TiIrAl<sub>5</sub> intermetallic (space group P4/mmm, no. 123) by PET-OMat-S (machine-learned potential) -> formation energy -0.55 eV per atom
SrPbO<sub>2</sub> (strontium lead oxide) (space group Pmmn, no. 59) by MACE-MPA-0 (machine-learned potential) (remark: doubtful: it relaxed to a cell whose proportions differ from the given one's by over 8%) -> formation energy -1.98 eV per atom
Zr5C (space group R-3m) by r²SCAN -> formation energy -0.34 eV per atom
Na<sub>2</sub>CaSiSe<sub>4</sub> (space group I-42m, no. 121) by PBEsol -> formation energy -1.11 eV per atom
BeZnSe<sub>2</sub> (beryllium zinc selenide) (space group Pmn2<sub>1</sub>, no. 31) by r²SCAN -> formation energy -0.87 eV per atom
Ti3AgN (space group P63/mmc) by PET-OMat-S (machine-learned potential) -> formation energy -0.70 eV per atom
PtNiS<sub>4</sub> (platinum nickel sulfide) (space group C2/m, no. 12) by rVV10 -> formation energy -0.41 eV per atom
Zr<sub>2</sub>CO (space group Pmma, no. 51) by PBEsol -> formation energy -1.81 eV per atom
Ga<sub>3</sub>AlN<sub>3</sub>P (space group P3m1, no. 156) by HSE06 (remark: doubtful: it includes the strain energy of another functional's geometry) -> formation energy -0.54 eV per atom
SrLaPt<sub>2</sub>As<sub>2</sub> (strontium lanthanum platinum arsenide) (space group P-3m1, no. 164) by SCAN (remark: doubtful: it includes the strain energy of another functional's geometry) -> formation energy -1.40 eV per atom
Ag<sub>5</sub>H<sub>3</sub>F<sub>2</sub> (space group C2/m, no. 12) by PET-MAD-S 1.6 (machine-learned potential) -> formation energy -0.35 eV per atom
CaLaAgS<sub>3</sub> (calcium lanthanum silver sulfide) (space group P2<sub>1</sub>/m, no. 11) by LDA (remark: doubtful: it includes the strain energy of another functional's geometry) -> formation energy -1.73 eV per atom